Computed values

Si substituting for Pd in A15 V3Pd (Pm-3n) (25% Si) was studied in DFT (LDA), where its density of states within about 0.4 eV of the Fermi level equals 0.977 states/eV per atom. Within r²SCAN+D3(BJ), Ti3Pd5 (P4/mmm, tetragonal) is found to have a density of states within about 0.4 eV of the Fermi level of 0.689 states/eV per atom.